Calculated properties

[GGA-PBEsol] alpha-Ga2O3, (0001) biaxial strain, ε = -2.4%: computed minimum direct band gap = 3.200 eV; vs measured: unstrained Ga2O3 (corundum, R-3c): smallest direct gap 5.32 eV